Relaxed structures from a DFT study of Ni on Ge's site at the Lomer edge dislocation in Ge (Fd-3m)

They can include metastable forms and reference structures, such as a clean host or a free molecule. Learned potentials proposed many of the starting structures, and made any amorphous part.

The defect in the dipole's cell (Ge559Ni), relaxed in r2SCAN:
560
Lattice="19.962 -20.1924 -2.0262 19.9653 20.1924 1.9898 0 0 16.0607" pbc="T T T"
Ge 20.037 -18.034 -0.017
Ge 18.153 -16.552 -0.018
Ge 22.145 -16.591 -0.021
Ge 20.485 -12.27 -0.019
Ge 24.499 -12.27 -0.023
Ge 16.583 -12.209 -0.015
Ge 12.649 -12.09 -0.012
Ge 14.655 -10.767 -0.014
Ge 18.557 -10.79 -0.017
Ge 22.496 -10.819 -0.022
Ge 26.568 -10.847 -0.025
Ge 8.645 -6.772 -0.008
Ge 12.637 -6.776 -0.012
Ge 16.519 -6.607 -0.015
Ge 20.396 -6.486 -0.023
Ge 24.432 -6.448 -0.024
Ge 28.564 -6.309 -0.027
Ge 32.665 -6.316 -0.031
Ge 10.642 -5.475 -0.01
Ge 6.781 -5.264 -0.007
Ge 14.504 -5.268 -0.013
Ge 18.356 -5.054 -0.017
Ge 22.34 -5.03 -0.022
Ge 26.407 -4.955 -0.021
Ge 34.818 -4.958 -0.031
Ge 30.621 -4.785 -0.029
Ge 9.401 -1.31 -0.009
Ge 11.894 -1.31 -0.01
Ge 5.636 -0.821 -0.003
Ge 15.662 -0.818 -0.013
Ge 1.603 -0.746 -0.001
Ge 19.71 -0.726 -0.007
Ge 37.489 -0.692 -0.034
Ge 23.782 -0.622 0.027
Ge 27.85 -0.598 -0.028
Ge 33.382 -0.555 -0.029
Ge 25.725 0.865 0.176
Ge 19.679 -19.444 1.99
Ge 22.329 -15.156 1.987
Ge 18.346 -15.133 1.99
Ge 20.387 -13.699 1.988
Ge 24.421 -13.738 1.984
Ge 16.508 -13.582 1.992
Ge 10.635 -9.434 1.998
Ge 14.659 -9.425 1.994
Ge 18.56 -9.394 1.991
Ge 22.5 -9.366 1.985
Ge 26.572 -9.342 1.983
Ge 30.61 -9.337 1.98
Ge 8.627 -8.103 2
Ge 12.65 -8.109 1.995
Ge 16.585 -7.979 1.992
Ge 20.49 -7.914 1.988
Ge 24.502 -7.917 1.984
Ge 28.586 -7.827 1.981
Ge 10.644 -4.174 1.998
Ge 6.871 -3.902 2
Ge 14.42 -3.906 1.995
Ge 18.175 -3.636 1.988
Ge 22.157 -3.599 1.983
Ge 26.285 -3.489 1.983
Ge 34.951 -3.495 1.977
Ge 30.622 -3.259 1.981
Ge 8.873 -2.597 1.999
Ge 12.418 -2.601 1.997
Ge 5.192 -2.218 2.005
Ge 16.099 -2.22 1.992
Ge 20.054 -2.153 1.989
Ge 24.073 -2.118 1.987
Ge 37.146 -2.111 1.973
Ge 28.281 -1.987 1.985
Ge 32.978 -1.976 1.977
Ge 8.275 1.972 2.002
Ge 13.029 1.973 1.995
Ge 4.101 2.113 2.006
Ge 17.223 2.121 1.992
Ge 21.323 2.217 1.99
Ni 25.032 2.156 1.963
Ge 36.039 2.222 1.975
Ge 28.765 2.575 1.977
Ge 32.341 2.607 1.98
Ge 10.649 3.24 1.998
Ge 6.301 3.496 2.001
Ge 15.005 3.496 1.994
Ge 19.15 3.608 1.991
Ge 23.272 3.676 1.999
Ge 26.641 3.729 1.967
Ge 34.354 3.904 1.977
Ge 30.545 4.165 1.979
Ge 8.62 7.827 1.999
Ge 12.672 7.826 1.997
Ge 16.752 7.922 1.993
Ge 20.751 7.936 1.988
Ge 24.66 7.978 1.985
Ge 28.58 8.097 1.983
Ge 10.646 9.334 1.998
Ge 14.684 9.343 1.995
Ge 18.747 9.382 1.992
Ge 22.69 9.402 1.986
Ge 26.581 9.427 1.984
Ge 30.598 9.421 1.981
Ge 24.735 13.585 1.984
Ge 16.829 13.741 1.994
Ge 20.86 13.703 1.99
Ge 22.898 15.137 1.988
Ge 18.918 15.16 1.991
Ge 25.679 0.863 3.779
Ge 26.687 5.208 3.949
Ge 20.043 -18.035 3.998
Ge 18.162 -16.551 3.997
Ge 22.148 -16.591 3.995
Ge 20.485 -12.27 3.996
Ge 24.498 -12.27 3.992
Ge 16.582 -12.21 3.999
Ge 12.648 -12.093 4
Ge 14.653 -10.768 3.999
Ge 18.556 -10.791 3.998
Ge 22.496 -10.819 3.993
Ge 26.568 -10.847 3.99
Ge 8.645 -6.773 4.007
Ge 12.637 -6.777 4.003
Ge 16.518 -6.607 4
Ge 20.396 -6.486 3.996
Ge 24.431 -6.449 3.991
Ge 28.563 -6.309 3.99
Ge 32.665 -6.316 3.988
Ge 10.643 -5.476 4.005
Ge 6.782 -5.264 4.009
Ge 14.504 -5.269 4.002
Ge 18.356 -5.054 3.997
Ge 22.339 -5.03 3.993
Ge 26.406 -4.956 3.987
Ge 34.818 -4.957 3.985
Ge 30.621 -4.785 3.99
Ge 9.4 -1.31 4.006
Ge 11.893 -1.31 4.003
Ge 5.636 -0.82 4.012
Ge 15.658 -0.819 3.996
Ge 1.603 -0.744 4.014
Ge 19.702 -0.731 3.986
Ge 37.489 -0.691 3.98
Ge 23.764 -0.641 3.955
Ge 27.828 -0.587 3.989
Ge 33.381 -0.555 3.983
Ge 7.865 0.556 4.009
Ge 13.429 0.555 4.002
Ge 3.759 0.695 4.013
Ge 17.539 0.696 3.996
Ge 21.592 0.762 3.977
Ge 35.608 0.821 3.982
Ge 29.352 1.287 3.978
Ge 31.842 1.308 3.986
Ge 10.646 4.776 4.006
Ge 6.434 4.958 4.009
Ge 14.857 4.958 4.001
Ge 18.919 5.041 3.994
Ge 22.855 5.086 3.969
Ge 34.46 5.266 3.982
Ge 30.587 5.47 3.983
Ge 8.592 6.308 4.007
Ge 12.697 6.306 4.004
Ge 16.827 6.454 4.001
Ge 20.838 6.521 4.002
Ge 24.713 6.609 3.998
Ge 28.565 6.73 3.964
Ge 32.589 6.767 3.982
Ge 14.686 10.846 4.003
Ge 18.751 10.828 4.002
Ge 22.691 10.797 3.992
Ge 26.588 10.768 3.99
Ge 24.663 12.215 3.993
Ge 16.751 12.276 4.003
Ge 20.763 12.276 3.997
Ge 12.675 12.361 4.005
Ge 19.101 16.594 4
Ge 23.084 16.554 3.996
Ge 21.205 18.039 3.997
Ge 25.152 2.188 5.896
Ge 19.68 -19.443 6.006
Ge 22.331 -15.156 6.003
Ge 18.35 -15.132 6.006
Ge 20.389 -13.698 6.004
Ge 24.422 -13.737 6
Ge 16.513 -13.581 6.008
Ge 10.631 -9.445 6.006
Ge 14.658 -9.428 6.008
Ge 18.558 -9.395 6.007
Ge 22.499 -9.366 6.001
Ge 26.571 -9.343 5.998
Ge 30.611 -9.337 5.996
Ge 8.63 -8.105 6.015
Ge 12.646 -8.116 6.006
Ge 16.583 -7.98 6.007
Ge 20.489 -7.914 6.004
Ge 24.501 -7.917 5.998
Ge 28.586 -7.828 5.997
Ge 10.646 -4.174 6.013
Ge 6.872 -3.903 6.016
Ge 14.42 -3.907 6.01
Ge 18.177 -3.631 6
Ge 22.17 -3.57 5.981
Ge 26.283 -3.492 5.995
Ge 34.95 -3.493 5.992
Ge 30.62 -3.249 5.999
Ge 8.874 -2.598 6.014
Ge 12.419 -2.6 6.012
Ge 5.193 -2.218 6.019
Ge 16.099 -2.218 6.006
Ge 20.057 -2.141 5.996
Ge 24.101 -2.082 5.981
Ge 37.147 -2.109 5.988
Ge 28.262 -1.982 5.996
Ge 32.978 -1.972 5.992
Ge 8.275 1.972 6.017
Ge 13.019 1.971 6.009
Ge 4.103 2.114 6.021
Ge 17.192 2.114 6.003
Ge 21.219 2.16 5.99
Ge 36.053 2.22 5.989
Ge 28.822 2.591 5.98
Ge 32.371 2.599 5.99
Ge 10.646 3.239 6.013
Ge 6.301 3.496 6.017
Ge 14.991 3.494 6.008
Ge 19.109 3.602 6
Ge 23.094 3.648 5.963
Ge 26.811 3.889 5.985
Ge 34.374 3.905 5.99
Ge 30.593 4.167 5.99
Ge 8.62 7.827 6.015
Ge 12.673 7.825 6.012
Ge 16.754 7.92 6.009
Ge 20.755 7.933 6.009
Ge 24.664 7.987 6
Ge 28.569 8.074 5.981
Ge 10.647 9.334 6.014
Ge 14.685 9.343 6.011
Ge 18.748 9.38 6.013
Ge 22.688 9.403 6.002
Ge 26.587 9.428 5.998
Ge 30.588 9.405 5.984
Ge 24.736 13.585 6
Ge 16.829 13.741 6.011
Ge 20.86 13.703 6.005
Ge 22.898 15.137 6.004
Ge 18.919 15.161 6.007
Ge 20.045 -18.035 8.013
Ge 18.165 -16.551 8.013
Ge 22.15 -16.591 8.01
Ge 20.486 -12.269 8.012
Ge 24.499 -12.269 8.008
Ge 16.585 -12.208 8.017
Ge 12.653 -12.092 8.018
Ge 14.657 -10.766 8.017
Ge 18.559 -10.787 8.016
Ge 22.497 -10.818 8.009
Ge 26.569 -10.847 8.006
Ge 8.648 -6.774 8.023
Ge 12.634 -6.785 8.018
Ge 16.519 -6.607 8.014
Ge 20.401 -6.474 8.004
Ge 24.429 -6.447 8.005
Ge 28.563 -6.308 8.004
Ge 32.665 -6.313 8.004
Ge 10.645 -5.475 8.021
Ge 6.783 -5.265 8.023
Ge 14.502 -5.272 8.017
Ge 18.356 -5.049 8.011
Ge 22.348 -5.011 8
Ge 26.404 -4.955 8.005
Ge 34.817 -4.955 7.999
Ge 30.617 -4.781 8.004
Ge 9.4 -1.31 8.021
Ge 11.893 -1.311 8.02
Ge 5.637 -0.82 8.027
Ge 15.656 -0.82 8.014
Ge 1.604 -0.744 8.029
Ge 19.693 -0.74 8.009
Ge 23.732 -0.686 7.999
Ge 37.49 -0.69 7.995
Ge 27.835 -0.562 7.995
Ge 33.383 -0.553 7.999
Ge 7.865 0.556 8.024
Ge 13.427 0.556 8.016
Ge 3.76 0.695 8.028
Ge 17.533 0.697 8.011
Ge 21.576 0.757 8.003
Ge 25.61 0.823 7.972
Ge 35.612 0.823 7.997
Ge 29.356 1.315 7.996
Ge 31.848 1.313 8
Ge 10.647 4.775 8.021
Ge 6.434 4.959 8.025
Ge 14.859 4.956 8.017
Ge 18.923 5.032 8.009
Ge 22.904 5.049 7.994
Ge 26.735 5.256 7.998
Ge 34.467 5.267 7.999
Ge 30.603 5.47 7.998
Ge 8.593 6.308 8.023
Ge 12.699 6.306 8.02
Ge 16.832 6.451 8.015
Ge 20.863 6.49 8.006
Ge 24.731 6.609 8.004
Ge 28.6 6.762 8
Ge 32.599 6.771 7.999
Ge 14.687 10.845 8.02
Ge 18.753 10.827 8.019
Ge 22.693 10.796 8.009
Ge 26.591 10.766 8.007
Ge 24.666 12.213 8.007
Ge 16.752 12.276 8.02
Ge 20.764 12.276 8.013
Ge 12.676 12.361 8.022
Ge 19.101 16.596 8.014
Ge 23.085 16.555 8.011
Ge 21.206 18.039 8.011
Ge 19.681 -19.444 10.021
Ge 22.332 -15.156 10.018
Ge 18.351 -15.133 10.021
Ge 20.39 -13.698 10.019
Ge 24.423 -13.738 10.015
Ge 16.513 -13.582 10.023
Ge 10.633 -9.443 10.034
Ge 14.66 -9.426 10.026
Ge 18.563 -9.386 10.022
Ge 22.499 -9.363 10.016
Ge 26.571 -9.341 10.013
Ge 30.611 -9.337 10.01
Ge 8.63 -8.104 10.031
Ge 12.649 -8.113 10.03
Ge 16.586 -7.975 10.025
Ge 20.497 -7.899 10.02
Ge 24.501 -7.913 10.015
Ge 28.585 -7.827 10.012
Ge 10.646 -4.174 10.028
Ge 6.872 -3.903 10.03
Ge 14.419 -3.907 10.024
Ge 18.176 -3.634 10.02
Ge 22.161 -3.585 10.015
Ge 26.276 -3.493 10.013
Ge 34.95 -3.493 10.007
Ge 30.614 -3.243 10.01
Ge 8.874 -2.598 10.028
Ge 12.418 -2.6 10.027
Ge 5.193 -2.218 10.034
Ge 16.098 -2.219 10.021
Ge 20.053 -2.145 10.02
Ge 24.084 -2.101 10.017
Ge 37.146 -2.109 10.003
Ge 28.244 -1.967 10.011
Ge 32.977 -1.97 10.007
Ge 8.276 1.972 10.032
Ge 13.019 1.971 10.025
Ge 4.104 2.113 10.036
Ge 17.191 2.112 10.021
Ge 21.212 2.157 10.017
Ge 25.157 2.217 10.01
Ge 36.057 2.221 10.005
Ge 28.832 2.596 10.009
Ge 32.376 2.599 10.009
Ge 10.646 3.24 10.028
Ge 6.302 3.496 10.032
Ge 14.991 3.494 10.025
Ge 19.106 3.602 10.021
Ge 23.089 3.643 10.017
Ge 26.83 3.901 10.012
Ge 34.378 3.905 10.007
Ge 30.602 4.173 10.009
Ge 8.621 7.827 10.03
Ge 12.674 7.825 10.028
Ge 16.757 7.917 10.024
Ge 20.769 7.913 10.018
Ge 24.663 7.978 10.014
Ge 28.588 8.093 10.012
Ge 10.648 9.333 10.029
Ge 14.688 9.34 10.026
Ge 18.757 9.368 10.022
Ge 22.692 9.4 10.016
Ge 26.589 9.423 10.014
Ge 30.602 9.419 10.01
Ge 24.737 13.584 10.014
Ge 16.828 13.744 10.025
Ge 20.861 13.704 10.02
Ge 22.9 15.137 10.018
Ge 18.919 15.162 10.021
Ge 20.044 -18.036 12.029
Ge 18.164 -16.551 12.028
Ge 22.149 -16.591 12.025
Ge 20.485 -12.27 12.027
Ge 24.498 -12.27 12.022
Ge 16.582 -12.209 12.03
Ge 12.648 -12.094 12.036
Ge 14.654 -10.767 12.034
Ge 18.557 -10.788 12.027
Ge 22.496 -10.819 12.024
Ge 26.568 -10.847 12.02
Ge 8.646 -6.773 12.038
Ge 12.639 -6.775 12.034
Ge 16.521 -6.603 12.033
Ge 20.404 -6.471 12.032
Ge 24.43 -6.446 12.024
Ge 28.564 -6.308 12.02
Ge 32.666 -6.316 12.013
Ge 10.643 -5.475 12.036
Ge 6.782 -5.264 12.038
Ge 14.506 -5.266 12.034
Ge 18.359 -5.047 12.032
Ge 22.351 -5.007 12.035
Ge 26.405 -4.954 12.023
Ge 34.818 -4.957 12.013
Ge 30.619 -4.783 12.015
Ge 9.401 -1.31 12.036
Ge 11.894 -1.311 12.035
Ge 5.637 -0.821 12.042
Ge 15.657 -0.821 12.03
Ge 1.604 -0.746 12.044
Ge 19.695 -0.739 12.03
Ge 23.735 -0.681 12.031
Ge 37.491 -0.691 12.011
Ge 27.838 -0.562 12.027
Ge 33.385 -0.553 12.015
Ge 7.865 0.555 12.04
Ge 13.428 0.556 12.033
Ge 3.76 0.694 12.044
Ge 17.534 0.696 12.03
Ge 21.577 0.759 12.033
Ge 35.613 0.823 12.012
Ge 29.359 1.314 12.022
Ge 31.851 1.313 12.018
Ge 10.647 4.775 12.037
Ge 6.435 4.958 12.04
Ge 14.86 4.956 12.033
Ge 18.924 5.033 12.031
Ge 22.906 5.05 12.038
Ge 26.739 5.258 12.023
Ge 34.467 5.266 12.015
Ge 30.604 5.469 12.02
Ge 8.594 6.307 12.037
Ge 12.7 6.305 12.035
Ge 16.832 6.451 12.032
Ge 20.866 6.49 12.032
Ge 24.734 6.609 12.027
Ge 28.604 6.764 12.024
Ge 32.6 6.77 12.016
Ge 14.688 10.844 12.033
Ge 18.754 10.826 12.026
Ge 22.694 10.796 12.023
Ge 26.591 10.766 12.021
Ge 24.666 12.213 12.022
Ge 16.752 12.275 12.029
Ge 20.764 12.275 12.026
Ge 12.677 12.359 12.034
Ge 19.101 16.595 12.029
Ge 23.085 16.554 12.026
Ge 21.206 18.039 12.026
Ge 25.614 0.826 12.054
Ge 19.679 -19.444 14.036
Ge 22.33 -15.157 14.033
Ge 18.347 -15.133 14.037
Ge 20.387 -13.699 14.034
Ge 24.421 -13.738 14.03
Ge 16.51 -13.581 14.038
Ge 10.635 -9.434 14.045
Ge 14.658 -9.425 14.04
Ge 18.559 -9.394 14.035
Ge 22.499 -9.366 14.031
Ge 26.571 -9.343 14.027
Ge 30.61 -9.337 14.024
Ge 8.627 -8.103 14.046
Ge 12.65 -8.108 14.041
Ge 16.584 -7.978 14.039
Ge 20.49 -7.914 14.033
Ge 24.502 -7.917 14.03
Ge 28.586 -7.828 14.027
Ge 10.646 -4.173 14.044
Ge 6.872 -3.903 14.046
Ge 14.423 -3.903 14.042
Ge 18.182 -3.628 14.04
Ge 26.287 -3.49 14.031
Ge 34.953 -3.495 14.022
Ge 30.626 -3.253 14.02
Ge 8.874 -2.598 14.044
Ge 12.419 -2.6 14.043
Ge 5.193 -2.218 14.049
Ge 16.102 -2.216 14.04
Ge 20.06 -2.138 14.045
Ge 37.147 -2.11 14.018
Ge 28.271 -1.986 14.023
Ge 32.981 -1.973 14.022
Ge 8.275 1.971 14.048
Ge 13.02 1.971 14.041
Ge 17.195 2.114 14.039
Ge 21.223 2.165 14.044
Ge 36.056 2.22 14.021
Ge 28.827 2.591 14.036
Ge 32.376 2.599 14.028
Ge 10.646 3.238 14.044
Ge 6.302 3.496 14.047
Ge 14.992 3.494 14.042
Ge 19.111 3.603 14.043
Ge 26.821 3.897 14.037
Ge 34.377 3.905 14.023
Ge 30.597 4.167 14.028
Ge 8.62 7.827 14.045
Ge 12.673 7.825 14.042
Ge 16.755 7.92 14.038
Ge 20.758 7.93 14.028
Ge 24.663 7.986 14.03
Ge 28.572 8.078 14.041
Ge 10.647 9.333 14.043
Ge 14.686 9.341 14.04
Ge 18.749 9.377 14.033
Ge 22.689 9.403 14.031
Ge 26.588 9.428 14.031
Ge 30.592 9.409 14.036
Ge 24.737 13.585 14.029
Ge 16.829 13.741 14.038
Ge 20.861 13.703 14.035
Ge 22.898 15.137 14.032
Ge 18.919 15.161 14.036
Ge 22.178 -3.564 14.053
Ge 24.108 -2.071 14.056
Ge 4.104 2.113 14.051
Ge 25.164 2.197 14.123
Ge 23.101 3.65 14.072
Ge 13.431 0.555 16.048
Ge 17.543 0.697 16.048
Ge 35.61 0.821 16.028
Ge 29.36 1.288 16.039
Ge 31.847 1.31 16.033
Ge 14.858 4.958 16.049
Ge 18.92 5.043 16.048
Ge 34.462 5.266 16.032
Ge 30.591 5.468 16.035
Ge 12.698 6.306 16.05
Ge 16.828 6.454 16.047
Ge 20.846 6.516 16.038
Ge 24.718 6.608 16.034
Ge 32.592 6.767 16.035
Ge 14.686 10.845 16.047
Ge 18.751 10.828 16.043
Ge 22.692 10.797 16.039
Ge 26.588 10.768 16.039
Ge 24.663 12.215 16.037
Ge 16.751 12.276 16.045
Ge 20.762 12.276 16.041
Ge 12.675 12.361 16.048
Ge 19.102 16.594 16.045
Ge 23.085 16.553 16.041
Ge 21.205 18.039 16.041
Ge 7.865 0.556 16.056
Ge 3.758 0.695 16.059
Ge 21.599 0.769 16.063
Ge 10.646 4.776 16.051
Ge 6.434 4.958 16.055
Ge 22.865 5.079 16.072
Ge 26.701 5.22 16.066
Ge 8.592 6.307 16.053
Ge 28.578 6.739 16.058
